Calculations on CrFeBe4 [P-3m1] with r2SCAN yield a density of 4.41 g/cm³, an energy above competing phases of 50 meV/atom, a cohesive energy of 4.10 eV/atom and a states at Fermi level of 0.27 per eV per atom. Calculations on monoclinic sodium hexafluoroniobate [No. 12] with r2SCAN+U yield a density of 2.72 g/cm³.